First-principles data

Q: What does r²SCAN give for 4H-SiC with a Si0.6Hf0.4O1.22N0.52 overlayer (remark: a learned potential made the glass)?
A: The insulator density is 5.066 g/cm³ and the gate dielectric optical permittivity ε_opt is 3.381.

Task: estimate the r2SCAN+rVV10 with HSE06 band edges result for cubic GaSb(110)/chalcopyrite CuAlTe2(110).
Answer: VBO (film relative to the substrate) 0.76 eV

Q: What does r2SCAN+rVV10 with HSE06 band edges give for a Mo(100) contact to 1L-MoSe2 (remark: the sheet didn't stay whole; this method failed a lab check: a barrier's change between two contacts, against spectra)?
A: The electron Schottky barrier is 0.799 eV and the hole Schottky barrier is 1.006 eV.

Q: What does r2SCAN+rVV10 with HSE06 band edges give for the WTeSe/PtS2 vdW heterojunction?
A: The CBO (top layer relative to the bottom layer) is 0.337 eV.

Task: estimate the r2SCAN with HSE06 band edges result for the Sm/GaSb(001) interface (remark: this method failed a lab check: a barrier's change between two contacts on one III–V crystal; this method failed a lab check: a barrier's change between two nitrides or other such compounds on Si or Ge; 4f levels left out).
Answer: electron Schottky barrier 0.04 eV and hole Schottky barrier 0.50 eV

Task: estimate the r²SCAN result for crystalline Ti3V on a HfO2 substrate, with 2 O/nm² at the interface (remark: a learned potential made the glass; this method failed its lab check).
Answer: effective work function of the metal on the dielectric 3.555 eV

Q: What does HSE06 with r2SCAN's spin-orbit shift give for WTeS on WSSe?
A: The calculated Eg(bottom layer) is 1.904 eV and the calculated Eg(top layer) is 1.649 eV.

Q: What does r2SCAN+rVV10 with HSE06 band edges give for monoclinic La2SiO5(010) contacted by hexagonal ZrB2(10-11) (remark: this method failed a lab check: a barrier's change between two metals on one substrate)?
A: The electron Schottky barrier is 2.07 eV and the hole Schottky barrier is 4.18 eV.

Q: What does HSE06+SOC give for an In0.0625Al0.5Ga0.4375As0.1875Sb0.8125/GaSb heterostructure, (001) orientation, at the in-plane lattice constant of InAs0.8125P0.1875?
A: The CBO (second layer relative to the first layer) is -0.237 eV, the VBO (first layer relative to the second layer) is -0.345 eV, the calculated Eg(first layer) is 1.217 eV and the calculated Eg(second layer) is 0.634 eV.

Q: What does r2SCAN with HSE06 band edges give for V3Ru on an Al2O3 substrate (remark: a learned potential made the glass; doubtful)?
A: The hole Schottky barrier is 4.424 eV.

Task: estimate the HSE06+SOC result for an In0.0625Al0.9375As0.5P0.5/AlGaP (75% Al) heterostructure, (001) orientation, at the in-plane lattice constant of AlP.
Answer: CBO (second layer relative to the first layer) 0.060 eV, VBO (first layer relative to the second layer) 0.309 eV, calculated Eg(first layer) 1.861 eV and calculated Eg(second layer) 2.231 eV

Q: What does r²SCAN give for Sn in place of Si at the interface of TiSi(010) on Si(110) (1.59×10¹⁴ per cm²) (remark: the contact is strongly strained; an idealized interface; this method failed its lab check)?
A: The interfacial segregation energy (Si bulk reference) is -0.73 eV, the E_seg (relative to bulk TiSi) is -2.30 eV and the impurity energy in bulk TiSi relative to bulk silicon is 1.57 eV.